| formula | space group | functional | hydrostatic bulk modulus [GPa] |
|---|---|---|---|
| La4FeBi2 | No. 139 | r2SCAN+rVV10 | 54.6 |
| Sr2TiO(PO4)2 | No. 9 | r2SCAN | 104 |
| CaCu2GaS4 | No. 121 | r2SCAN | 59.8 |
| MgSnP14 | No. 62 | r2SCAN | 18.0 |